At the strained cells' stresses (r²SCAN) level, orthorhombic Sn5Au3Pt2Hf2Sc3 [Imm2] (temperature: 300, bands: hse06, carriers: holes, doping: 19) shows a longitudinal modulus used as AMSET input of 198 GPa.

At the strained cells' stresses (r²SCAN) level, LiMgPdSn-type AlCoFeTi (temperature: 300, bands: hse06, carriers: electrons, doping: 19) shows a longitudinal modulus used as AMSET input of 406 GPa.

According to strained cells' stresses (r²SCAN+rVV10), orthorhombic perovskite barium hafnium sulfide (temperature: 600, bands: hse06, carriers: electrons, doping: 19) has a longitudinal modulus used as AMSET input of 135 GPa.

According to strained cells' stresses (r²SCAN), triclinic ordered AgIn0.5Ga0.5TeSe [P1] has a longitudinal modulus used as AMSET input of 69 GPa.

At the strained cells' stresses (r²SCAN+rVV10) level, monoclinic GaMgAgSe3 [Cm] shows a longitudinal modulus used as AMSET input of 76 GPa.

At the strained cells' stresses (r²SCAN+rVV10) level, orthorhombic In4Se2S [Pnnm] (temperature: 300, bands: hse06, carriers: electrons, doping: 19) shows a longitudinal modulus used as AMSET input of 59 GPa.

According to strained cells' stresses (r²SCAN+rVV10), HgTe6 [C2] (temperature: 300, carriers: electrons, doping: 19) has a longitudinal modulus used as AMSET input of 43 GPa.

At the strained cells' stresses (r²SCAN+rVV10) level, rhombohedral ordered Mg0.5Cd0.5Se2 [R-3] (temperature: 600, bands: hse06, carriers: holes, doping: 19) shows a longitudinal modulus used as AMSET input of 97 GPa.

At the strained cells' stresses (r²SCAN+rVV10) level, NaAlSn4Ge [P1] (temperature: 900, bands: hse06, carriers: holes, doping: 19) shows a longitudinal modulus used as AMSET input of 78 GPa.

At the strained cells' stresses (r²SCAN+rVV10) level, rhombohedral ordered Sn0.5Ge0.5Te [R3m] shows a longitudinal modulus used as AMSET input of 68 GPa.

According to strained cells' stresses (r²SCAN+rVV10), In2Ga2SiTe4 [C2] (temperature: 600, bands: hse06, carriers: electrons, doping: 19) has a longitudinal modulus used as AMSET input of 65 GPa.

According to strained cells' stresses (r²SCAN+rVV10), orthorhombic CdP [Pbca] (temperature: 900, bands: hse06, carriers: electrons, doping: 19) has a longitudinal modulus used as AMSET input of 116 GPa.

At the strained cells' stresses (r²SCAN+rVV10) level, monoclinic lead(IV) sulfide (PbS2) [P2] (temperature: 300, bands: hse06, carriers: holes, doping: 19) shows a longitudinal modulus used as AMSET input of 56 GPa.

At the strained cells' stresses (r²SCAN+rVV10) level, Ag3TaSe4 [P-43m] (temperature: 900, carriers: electrons, doping: 19) shows a longitudinal modulus used as AMSET input of 36 GPa.

According to strained cells' stresses (r²SCAN), orthorhombic In18O19 [Imm2] (temperature: 900, bands: hse06, carriers: electrons, doping: 19) has a longitudinal modulus used as AMSET input of 124 GPa.

At the strained cells' stresses (r²SCAN+rVV10) level, ScSiTe3 [R-3] (temperature: 900, bands: hse06, carriers: electrons, doping: 19) shows a longitudinal modulus used as AMSET input of 50 GPa.